{"formula": "ZnInGaO₄", "sg": "R3m", "case": "chromium substitutional on zinc (Cr_Zn), ordered model, q = +2, spin moment 2 μ_B, without phonon-carrier scattering, n_def = 1×10²⁰ cm⁻³", "xc": "r2SCAN + T-matrix and Boltzmann transport", "remark": "this method missed its lab check on dopants that give free carriers; leaves out scattering by the defect's spin or reorientation; the real, disordered material conducts heat much less well", "⟨τ_ph-def⁻¹⟩ at 1.5 THz (mass difference only) [ns⁻¹]": 0.023}